DFT results

| Compound | Space group | Case | Method | Result |
|---|---|---|---|---|
| As4CdHgSr4 | Cm | ε_biax = -1% in the (001) plane | PET-OMat-S (machine-learned potential) | strain energy 1.388 meV per atom; half-trace of the in-plane stress tensor (compression negative) -0.765 GPa |
| Ru2Al3 | I4/mmm | +3.38% shear strain between [100] and [001] | PET-MAD-S 1.6 (machine-learned potential) | strain energy 5.901 meV per atom; shearing stress (τ) 4.085 GPa |
| Ge2N2O | Cmc21 | +0.8% biaxial strain in the (001) plane | PBEsol | strain energy 1.101 meV per atom; half-trace of the in-plane stress tensor (compression negative) 1.607 GPa |
| Br5CsMgRb2 | Immm | under biaxial strain of +1.5% in the (100) plane, other dimensions fixed | LDA | strain energy 2.419 meV per atom; half-trace of the in-plane stress tensor (compression negative) 0.714 GPa |
| GeIn2Te | I-42d | under biaxial strain of +1.6% in the (001) plane, other dimensions fixed | SG4 | strain energy 4.276 meV per atom; half-trace of the in-plane stress tensor (compression negative) 1.371 GPa |
| BNi2 | I4/mcm | under uniaxial strain of -1.2% in the [001] direction | PET-OMAD-S (machine-learned potential) | strain energy 1.073 meV per atom; axial stress under uniaxial loading (tensile positive) -3.382 GPa |
| Ga4Se3S5 | P1 | -2.4% biaxial strain in the (001) plane | PBEsol | strain energy 5.161 meV per atom; half-trace of the in-plane stress tensor (compression negative) -1.588 GPa |
| CdHgTe4Zn2 | Cm | ε = +2% along [100], all other strain components zero | LDA | strain energy 3.160 meV per atom; axial stress under uniaxial loading (tensile positive) 1.642 GPa |
| CdSnTe4Zn2 | C2/m | ε_biax = +3% in the (010) plane | PET-OMat-S (machine-learned potential) | strain energy 9.946 meV per atom; half-trace of the in-plane stress tensor (compression negative) 1.841 GPa |
| CaO4Sr | C2 | ε_biax = +1.5% in the (001) plane | r2SCAN-L | strain energy 2.209 meV per atom; half-trace of the in-plane stress tensor (compression negative) 2.107 GPa |
| HgSSeZn | P3m1 | under biaxial strain of +3% in the (0001) plane, other dimensions fixed | PBEsol | strain energy 15.45 meV per atom; half-trace of the in-plane stress tensor (compression negative) 3.275 GPa |
| GeSi3 | P-4m2 | under uniaxial strain of +2.4% in the [100] direction | PET-MAD-S 1.6 (machine-learned potential) | strain energy 4.493 meV per atom; axial stress under uniaxial loading (tensile positive) 2.968 GPa |